DFT results

Task: estimate the DFT-r2SCAN result for MgY₂BaO₅ (space group Immm, orthorhombic).
Answer: rms displacement at 298 K (Ba, a) 0.104 Å, rms displacement at 298 K (Ba, b) 0.081 Å, rms displacement at 298 K (Ba, c) 0.086 Å, rms displacement at 298 K (Y, a) 0.065 Å, rms displacement at 298 K (Y, b) 0.063 Å and rms displacement at 298 K (Y, c) 0.057 Å

Task: estimate the HSE06 + spin-orbit coupling result for valence-band holes in Al₂Se₂S (space group Imm2, orthorhombic).
Answer: highest power factor over relaxation time (300 K) 11 ×10¹⁰ W/(m K² s), highest power factor over relaxation time (600 K) 24 ×10¹⁰ W/(m K² s) and highest power factor over relaxation time (900 K) 32 ×10¹⁰ W/(m K² s)

Task: estimate the r2SCAN+rVV10 result for CdZnTe2 (space group P3m1).
Answer: mean phonon frequency (Cd) 100 cm-1, mean phonon frequency (Zn) 128 cm-1 and mean phonon frequency (Te) 111 cm-1

Task: estimate the DFT-r2SCAN result for Ag2PbGeS4 (space group Ama2).
Answer: highest phonon frequency 401 cm-1, highest longitudinal phonon frequency at gamma 401 cm-1, mean phonon frequency 165 cm-1, Debye temperature of the mean phonon frequency 316 K, widest phonon gap 80 cm-1 and zero point energy 30.6 meV/atom

Q: What does DFT-r2SCAN give for RuSiP₃O₁₁ (space group R-3c, rhombohedral)?
A: The isochoric specific heat at 298 K is 0.608 J/(g K).

Task: estimate the HSE06 + spin-orbit coupling result for Hg₃MgTe₄ (space group I-42m, tetragonal).
Answer: undoped conductivity over relaxation time (a, 300 K) 3.7e-05 ×10¹⁸ per Ω m s, undoped conductivity over relaxation time (a, 600 K) 0.018 ×10¹⁸ per Ω m s, undoped conductivity over relaxation time (a, 900 K) 0.17 ×10¹⁸ per Ω m s, undoped conductivity over relaxation time (c, 300 K) 3.6e-05 ×10¹⁸ per Ω m s, undoped conductivity over relaxation time (c, 600 K) 0.017 ×10¹⁸ per Ω m s and undoped conductivity over relaxation time (c, 900 K) 0.16 ×10¹⁸ per Ω m s

Task: estimate the r2SCAN + spin-orbit coupling result for ZnSr₂N₂ (space group I4/mmm, tetragonal) (remark: The undoped crystal's own electrons and holes change the coefficient by 10 μV/K or more up to 10¹⁸ per cm³ at 900 K, and the second set's often at heavier doping and lower temperature too. Those values hang on the gap, and on giving electrons and holes the same relaxation time. r2SCAN usually makes a gap too narrow. HSE06 gives these bands a gap of 1.64 eV).
Answer: undoped conductivity over relaxation time (a, 600 K) 0.00015 ×10¹⁸ per Ω m s, undoped conductivity over relaxation time (a, 900 K) 0.012 ×10¹⁸ per Ω m s, undoped conductivity over relaxation time (c, 600 K) 0.00021 ×10¹⁸ per Ω m s and undoped conductivity over relaxation time (c, 900 K) 0.015 ×10¹⁸ per Ω m s

Task: estimate the DFT-r2SCAN result for SnMg₃SrN₄ (space group Cm, monoclinic) (remark: signs depend on the cell's orientation).
Answer: Pockels coefficient (r51) 0.74 pm/V, Pockels coefficient (r42) 0.63 pm/V, Pockels coefficient (r13) 0.38 pm/V and Pockels coefficient (r23) -0.10 pm/V